DFT results

According to HSE06 on r2SCAN geometries, an O atom (of a hydroxyl; neighbours Ga at 2.03 Å (which has 5 O), In at 2.08 Å (4 O); H at 0.981 Å; 0.98 Å from the defect) at interstitial H (charge +1; as a hydroxyl; nearest metals Ga at 2.4 Å, In at 2.7 Å, Ga at 2.8 Å, Zn at 2.9 Å and In at 3.5 Å) in amorphous InGaZnO4 of low density (5.53 g/cm³) (remark: such values missed their lab check; a learned potential made the glass) has a ¹⁷O C_Q of 7.16 MHz and an EFG tensor asymmetry of 0.59.